{"formula": "bare TiN(100) slab", "case": "reaction [C5H4N]* + Ru(EtCp)2 → EtCp* + [C5H4N]Ru(EtCp)* (Ru(EtCp)2 = bis(ethylcyclopentadienyl)ruthenium) at a full inhibitor layer of pyridine (bound by pyridine → C5H4N* + ½ H2; 4.5 per nm²), less one molecule per cell,, 1.78 nm² supercell, gas pressure 10 Pa", "xc": "transition-state theory on r2SCAN+rVV10", "remark": "not checked against measurements; a structure isn't fully relaxed; from a constrained structure, not a true saddle; its electronic state is in doubt; the final products' energy is unknown; with estimated vibrations", "log10 of the net turnover frequency in s⁻¹ at 150 °C, neglecting competing reactions": -64.8, "log10 of the net turnover frequency in s⁻¹ at 250 °C, neglecting competing reactions": -52.6, "log10 of the net turnover frequency in s⁻¹ at 350 °C, neglecting competing reactions": -44.3}
{"formula": "amorphous Al₂O₃ with 7.2 OH per 100 Å² of surface", "case": "reaction O-H* + MoCl5 → O-MoCl4* + HCl at a full inhibitor layer of HCOOH (bound by HCOOH + OH* → CHO2* + H2O; 4.5 per nm²), 1.11 nm² supercell, gas pressure 10 Pa", "xc": "transition-state theory on r2SCAN+rVV10", "remark": "not checked against measurements; an unconfirmed saddle; one patch of a glass that a learned potential made; other bonds change too; the slab has a lower form; with estimated vibrations", "log10 of the net turnover frequency in s⁻¹ at 250 °C, neglecting competing reactions": -9.2, "log10 of the net turnover frequency in s⁻¹ at 400 °C, neglecting competing reactions": -7.5, "log10 of the net turnover frequency in s⁻¹ at 550 °C, neglecting competing reactions": -6.3}
{"formula": "Ru(0001) (clean surface)", "case": "reaction CCTBA → C12H9Co2O6* + H* (by C-H scission; CCTBA = dicobalt hexacarbonyl tert-butylacetylene), 1.01 nm² supercell, gas pressure 10 Pa", "xc": "transition-state theory on optB88-vdW//r2SCAN+rVV10", "remark": "r2SCAN+rVV10 missed its lab check on sticking probabilities; the adsorbed molecule has a nearly broken bond", "log10 of the net turnover frequency in s⁻¹ at 150 °C, neglecting competing reactions": 4.1, "log10 of the net turnover frequency in s⁻¹ at 250 °C, neglecting competing reactions": 4.1, "log10 of the net turnover frequency in s⁻¹ at 350 °C, neglecting competing reactions": 4.0, "log10 of the net turnover frequency in s⁻¹ at 450 °C, neglecting competing reactions": 4.0}
{"formula": "W(110) (clean surface)", "case": "reaction MoCl5 → MoCl4* + Cl* at a full inhibitor layer of 2,2,6,6-tetramethyl-3,5-heptanedione (enol) (bound by Hthd → C11H19O2* + ½ H2; 1.3 per nm²), less one molecule per cell,, 1.48 nm² supercell, gas pressure 10 Pa", "xc": "transition-state theory on rev-vdW-DF2//r2SCAN+rVV10", "remark": "not checked against measurements; an unconfirmed saddle; other bonds change too; with estimated vibrations", "log10 of the net turnover frequency in s⁻¹ at 250 °C, neglecting competing reactions": 4.1, "log10 of the net turnover frequency in s⁻¹ at 400 °C, neglecting competing reactions": 4.1, "log10 of the net turnover frequency in s⁻¹ at 550 °C, neglecting competing reactions": 4.0}
{"formula": "amorphous SiO₂ with 4.1 OH per 100 Å² of surface", "case": "reaction O-H* + Ru(PhEt)(Et-chd) → O-Ru(Et-chd)(PhEt·H)* (Ru(PhEt)(Et-chd) = (1-ethyl-1,4-cyclohexadiene)(ethylbenzene)ruthenium), 1.45 nm² supercell, gas pressure 10 Pa", "xc": "transition-state theory on optB88-vdW//r2SCAN+rVV10", "remark": "r2SCAN+rVV10 missed its lab check on sticking probabilities; a lower path may exist; an approximate top, which may be no true saddle; one patch of a glass that a learned potential made; the adsorbed and transition states count from slightly different forms of the surface; the product can fall back, so it assumes a further step that takes 1 s; the slab has a lower form; with estimated vibrations", "log10 of the net turnover frequency in s⁻¹ at 150 °C, neglecting competing reactions": -4.0, "log10 of the net turnover frequency in s⁻¹ at 250 °C, neglecting competing reactions": -4.5, "log10 of the net turnover frequency in s⁻¹ at 350 °C, neglecting competing reactions": -6.2, "log10 of the net turnover frequency in s⁻¹ at 450 °C, neglecting competing reactions": -7.5}
{"formula": "Si(110) slab with one H adsorbed on each Si atom of the top layer", "case": "reaction Si2H6 → SiH2(SiH3)* + H* (opening one of the surface's Si-Si bonds), 1.25 nm² supercell, gas pressure 10 Pa", "xc": "transition-state theory on rev-vdW-DF2//r2SCAN+rVV10", "remark": "this method missed its lab check on sticking probabilities; the product can fall back, so it assumes a further step that takes 1 s; with estimated vibrations", "log10 of the net turnover frequency in s⁻¹ at 150 °C, neglecting competing reactions": -25.0, "log10 of the net turnover frequency in s⁻¹ at 250 °C, neglecting competing reactions": -20.3, "log10 of the net turnover frequency in s⁻¹ at 350 °C, neglecting competing reactions": -18.7, "log10 of the net turnover frequency in s⁻¹ at 450 °C, neglecting competing reactions": -17.8}
{"formula": "amorphous HfO₂ with 6.7 OH per 100 Å² of surface", "case": "reaction O-[C4H12NSi]* + Hf(MeCp)2Me(OMe) → O-Hf(MeCp)2(OMe)* + [C4H12NSi]Me (Hf(MeCp)2Me(OMe) = methoxo(methyl)bis(methylcyclopentadienyl)hafnium) at a full inhibitor layer of bis(dimethylamino)dimethylsilane (bound by SiMe2(NMe2)2 + H* → SiC4H12N* + C2H7N; 1.7 per nm²), 1.19 nm² supercell, gas pressure 10 Pa", "xc": "transition-state theory on HSE06-D3(BJ)//r2SCAN+rVV10", "remark": "not checked against measurements; from a constrained structure, not a true saddle; one patch of a glass that a learned potential made; other bonds change too; the final products' energy is unknown; with estimated vibrations", "log10 of the net turnover frequency in s⁻¹ at 150 °C, neglecting competing reactions": -43.3, "log10 of the net turnover frequency in s⁻¹ at 250 °C, neglecting competing reactions": -35.8, "log10 of the net turnover frequency in s⁻¹ at 350 °C, neglecting competing reactions": -30.7}
{"formula": "Cu(111) (clean surface)", "case": "reaction C6H13S* → C6H13* + S* at a full inhibitor layer of hexanethiol (bound by HexSH → C6H13S* + ½ H2; 6.1 per nm²), surface cell area 1.48 nm²", "xc": "transition-state theory on r2SCAN+rVV10", "remark": "this method missed its lab check on layers' densities and losses; the product can fall back, so it assumes a further step that takes 1 s; the products may lie far above their lowest places", "log10 of the net turnover frequency in s⁻¹ at 150 °C, neglecting competing reactions": -17.0, "log10 of the net turnover frequency in s⁻¹ at 250 °C, neglecting competing reactions": -13.7, "log10 of the net turnover frequency in s⁻¹ at 350 °C, neglecting competing reactions": -11.5, "log10 of the net turnover frequency in s⁻¹ at 450 °C, neglecting competing reactions": -9.9}